Calculated properties

When SnSi3Ge3C (space group Cm) is calculated with r2SCAN+SOC, the formation energy is 0.29 eV/atom.

When BaCa2MgO (space group P4/mmm, no. 123) is calculated with DFT (PBEsol), the formation energy is -1.11 eV/atom.

We ran DFT (PBEsol) on CuAu-ordered silver indium sulfide and found that its formation energy is -0.42 eV/atom.

When TiIr2Ga (space group P4/mmm, no. 123) is calculated with BEEF-vdW, the formation energy is -0.68 eV/atom.

When MgTlSb (space group P4/nmm) is calculated with DFT (PBEsol), the formation energy is -0.23 eV/atom.

We ran r2SCAN+SOC on TiAg2Ga (space group P63/mmc) and found that its formation energy is 0.07 eV/atom.

When Zn2ScGa3O8 (space group R-3m, no. 166) is calculated with DFT (r2SCAN), the formation energy is -2.28 eV/atom.

When HfSnPtSeS5 (space group P1, no. 1) is calculated with vdW-DF-cx (remark: doubtful: it includes the strain energy of another functional's geometry), the formation energy is -0.81 eV/atom.

We ran DFT (LDA) on ordered Sn0.125Ge0.75Si0.125 (space group R3m, no. 160) and found that its formation energy is 0.05 eV/atom.

We ran DFT (r2SCAN) on Mg2HgZn2Te5 (space group R3m, no. 160) and found that its formation energy is -0.67 eV/atom.

We ran DFT (LDA) on Lu2S (space group P4/nmm, no. 129) and found that its formation energy is -1.37 eV/atom.

When SrMgPtGe2 (space group I-4m2) is calculated with PET-OMat-S (machine-learned potential), the formation energy is -0.64 eV/atom.

When Y2Hf2GeSi (space group P4mm, no. 99) is calculated with SCAN, the formation energy is -0.71 eV/atom.

When ordered Sn0.75Ge0.25O2 (space group P-4m2, no. 115) is calculated with DFT (r2SCAN), the formation energy is -1.74 eV/atom.

We ran DFT (r2SCAN) on Rh2In3Sn (space group Fmm2) and found that its formation energy is -0.40 eV/atom.

We ran hybrid DFT (HSE06) on CaWO3 (space group R-3c, no. 167) (remark: doubtful: it includes the strain energy of another functional's geometry) and found that its formation energy is -2.24 eV/atom.